PBE+D3 run on Na3As-type Na3Sb finished: calculated minimum vertical gap between the valence and conduction bands = 0.57 eV; vs expt.: band gap 1.1 eV (α)
B3LYP run on K2EuSiSe5 (P21/c, monoclinic) finished: calculated minimum vertical gap between the valence and conduction bands = 2.40 eV; vs expt.: band gap 2.0 eV (monoclinic)